## Sc2PtAuSnSb (space group Pmm2, orthorhombic)
HSE06 results
formation energy per atom: -1.09 eV/atom

## MgSn4Te5 (space group I4/m, tetragonal)
HSE06 results
calculated direct gap Eg^dir: 0.82 eV